Calculated properties

compound  symmetry  case  theory  result
LiSb3O4Cl2  Amm2  ε_biax = +3% in the (100) plane  DFT-r2SCAN  strain energy per atom 11.84 meV atom⁻¹; mean in-plane stress σ∥ (positive = tensile) 3.504 GPa
Au2Ga2Te3Se  C2  -2.4% biaxial strain in the (001) plane  r²SCAN+D3(BJ)  strain energy per atom 7.721 meV atom⁻¹; mean in-plane stress σ∥ (positive = tensile) -1.858 GPa
body-centered cubic molybdenum  -  ε_biax = -1.6% in the (110) plane  MEAM (force field)  strain energy per atom 11.73 meV atom⁻¹; mean in-plane stress σ∥ (positive = tensile) -7.617 GPa
CdBe2S2Se  Imm2  +1.6% uniaxial strain along [100], other dimensions held  DFT-PBEsol  strain energy per atom 1.803 meV atom⁻¹; axial stress under uniaxial loading (tensile positive) 1.988 GPa
Cs2TiBr5I  I4mm  +1% biaxial strain in the (110) plane  DFT (LDA)  strain energy per atom 0.463 meV atom⁻¹; mean in-plane stress σ∥ (positive = tensile) 0.224 GPa
InAl2NAs2  P3m1  +3% biaxial strain in the (0001) plane  DFT (LDA)  strain energy per atom 18.55 meV atom⁻¹; mean in-plane stress σ∥ (positive = tensile) 4.793 GPa
PbSnHf4As6  I-42m  ε_biax = -0.8% in the (100) plane  SevenNet-l3i5 (machine-learned potential)  strain energy per atom 1.792 meV atom⁻¹; mean in-plane stress σ∥ (positive = tensile) -1.805 GPa
TiHf2S5Se  Cm  ε_[100] = +1.5%, uniaxial  PET-OMAD-S+D3(BJ) (machine-learned potential)  strain energy per atom 0.720 meV atom⁻¹; axial stress under uniaxial loading (tensile positive) 0.758 GPa